Computed values

Task: estimate the DD-r2SCAN result for vanadium (V, which isn't a vacancy) on Zn's site in wurtzite ZnO (P63mc) (net spin 0 μB at charge +3 and 1 μB at charge +2) (remark: such values missed their lab check).
Answer: reorganisation energy λ for q = +3, starting at the q = +2 equilibrium geometry 1.12 eV, S_HR in charge state +3, from the geometry of charge state +2 27, effective phonon energy ħΩ in charge state +3, along the +3/+2 configuration coordinate 39 meV, reorganisation energy λ for q = +2, starting at the q = +3 equilibrium geometry 1.22 eV, S_HR in charge state +2, from the geometry of charge state +3 29 and effective phonon energy ħΩ in charge state +2, along the +3/+2 configuration coordinate 39 meV

Task: estimate the harmonic transition-state theory on optB88-vdW//rev-vdW-DF2 result for the reaction CH2CCHNCH* → CH2CCHN* + CH* on Al/Cu-terminated θ-CuAl2(101) (remark: the same calculation in rev-vdW-DF2 missed its lab check on barriers; the surface itself rearranges).
Answer: base-10 logarithm of the forward reaction rate constant in s⁻¹ at 200 °C 1.8, base-10 logarithm of the forward reaction rate constant in s⁻¹ at 300 °C 3.8, base-10 logarithm of the forward reaction rate constant in s⁻¹ at 400 °C 5.3 and log10 of the reverse rate coefficient in s⁻¹ per surface site at 300 °C, for unit coverages of the reacting species -0.2

Task: estimate the r2SCAN ΔSCF result for an O atom (of a hydroxyl; neighbours Zn at 1.94 Å (which has 4 O), Zn at 1.97 Å (4 O), Zn at 2.40 Å (4 O); H at 1.014 Å; 1.01 Å from the defect) at interstitial H (charge +1; as a hydroxyl; nearest metals Zn at 2.3 Å, Zn at 2.4 Å, Zn at 2.5 Å, Zn at 2.6 Å and Zn at 3.1 Å) in amorphous In-Zn-O with In:Zn = 1:5 (remark: a learned potential made the glass; without the cell's charged background, about 0.2 eV higher per unit of positive charge).
Answer: O 1s chemical shift in binding energy, referenced to the average of all O sites in the defect-free film 1.19 eV

Task: estimate the transition-state theory on RPBE//r2SCAN+rVV10 result for the ligand transfer F* + TiBr4 → Br* + TiFBr3, which hands Br to a top La atom (originally bonded to 9 F) on LaF3(0001) (1.33 nm² cell) (remark: r2SCAN+rVV10 missed its lab check on barriers; a higher saddle may lie on the way; other bonds change too; the saddle may be that of another motion).
Answer: log10 of the reaction rate per free site (s⁻¹) from the gas at 1 Torr and 350 °C -6.1

Task: estimate the r2SCAN+rVV10 result for a shorted capacitor of polar (Pca21) ZrO2 (001) between RuAl(110) electrodes (8 cation planes thick, CsCl-type RuAl strained to fit the film, abrupt single-domain model, polarization counted from cubic fluorite, polarized from bottom to top, with one O moved from the film's outermost layer into the electrode at the bottom interface, one per 80 Å², neutral cell, planes counted from the interface that the polarization points away from) (remark: not checked against measurements).
Answer: DOS at the Fermi level in cation layer 7 0.0055 per eV per cation and DOS at the Fermi level in cation layer 8 0.10 per eV per cation

Task: estimate the PBEsol (partly with r2SCAN force constants) + T-matrix and Boltzmann transport result for O-site As (AsO) in monoclinic hafnium(IV) oxide (P21/c, #14) (threefold-coordinated O site, charge state +1, As relaxed off-site into an interstitial–vacancy-like configuration, free-carrier scattering neglected, defect concentration 1×10²⁰ cm⁻³, directionally averaged) (remark: the same calculation in r2SCAN missed its lab check on dopants that give free carriers; the defect's scattering is probably a little low; the host's anharmonic force constants fit less well than usual).
Answer: κ_lat at 300 K with the defect modeled as a pure force-constant perturbation 9.25 W/mK

Q: What does HSE06 on r2SCAN geometries give for Ga-site-doped GaP (F-43m) with 7.7×10²⁰ Zn atoms per cm³ (3.12% of that sublattice) (regularly spaced neutral dopants, constrained to the pristine r2SCAN cell, no SO coupling) (remark: not checked against measurements)?
A: The penetration of the Fermi level into the valence band of the impurity-free host with as many holes in a uniform negative background is 0.223 eV.

Q: What does harmonic transition-state theory on optB88-vdW//rev-vdW-DF2 give for the reaction SiH3CH3* → SiH2CH3* + H* on Si-terminated MnP-type RhSi(011) (axes b < a < c) precovered with 10.1 F per nm² (1.58 nm² cell) (remark: the same calculation in rev-vdW-DF2 missed its lab check on clean surfaces' barriers; the layer has a lower arrangement that the search missed; the surface itself rearranges; counts from the reactant's rearranged layer; may include a further rebuilding of the surface; the barrier may be too low, as DFT didn't follow the whole path; any barrier to entering the layer is left out)?
A: The common logarithm of the reaction probability per surface collision from the gas phase at 300 °C, layer blocking not included is 0.0.

Q: What does r2SCAN give for zirconium(III) nitride (ZrN) (Fm-3m, #225) (tensile axis ∥ [111], all other σ_ij = 0)?
A: The ΔV/V_0 at 15% tensile strain is 7.8 % and the ΔV/V_0 at 17.5% tensile strain is 9.5 %.

Task: estimate the r2SCAN + harmonic transition-state theory result for migration of the O interstitial in moly disilicide (MoSi2) (I4/mmm, #139) (parallel to the (001) plane, where diffusion is fastest, p(O2) = 1 bar, dilute limit, compound formation neglected) (remark: not checked against measurements).
Answer: log10 P (permeability in atoms/m/s, T = 100 °C) -10.0, log10 P (permeability in atoms/m/s, T = 400 °C) 2.6 and log10 P (permeability in atoms/m/s, T = 800 °C) 8.6

Q: What does LAK on r2SCAN geometries give for Cd-site-doped CdTe (F-43m) with 9.0×10²⁰ Cu atoms per cm³ (6.25% of that sublattice) (periodic dopant array, charge state q = 0, cell fixed to the undoped r2SCAN+rVV10 lattice, no SOC) (remark: the same calculation in HSE06 missed its lab check)?
A: The calculated E_g(charged) − E_g(neutral) for the undoped host with as many holes in jellium is 0.014 eV, the optical band gap widening (undoped host, same hole concentration, jellium background) is 0.385 eV, the optical effective mass m*_opt of the dopant-free host with as many holes and a uniform neutralizing background is 0.649 m_0 and the unscreened Drude plasma frequency of the pure host with equivalent jellium-compensated hole doping is 1.39 eV.

Q: What does r2SCAN give for near-interface H interstitial in Si3N4/Si(111) (in a-Si3N4, 5.4 Å from interface 1, bonded to 1 N when q = +1 and to 1 Si when q = -1, E_F − E_VBM(Si) = 0, H2 molecular reference) (remark: one site in one model; its depth differs with its charge; not checked against measurements)?
A: The formation energy for a defect charge of -1 is 1.68 eV.